Simulation summary

[PBEsol ΔSCF on r2SCAN+rVV10 geometries] clean Rh(111), Br atom (bonded to Ti, and to Rh of the surface) of intact adsorbed TiBr4, coverage 1.01 per nm² (remark: not checked against measurements; partly dissociated, with a bond stretched by over 18%): Br 3d5/2 BE shift (after adding the work function of the surface without adsorbates, reference: Br attached to Ti in TiBr₄ vapor) = -1.92 eV
[RPBE ΔSCF on r2SCAN+rVV10 geometries] bare TiN(100), Br atom (bonded to Ti of the surface) of adsorbed atomic Br, coverage 0.86 per nm² (remark: not checked against measurements): Br 3d5/2 BE shift (after adding the work function of the surface without adsorbates, reference: Br attached to H in HBr vapor) = -6.20 eV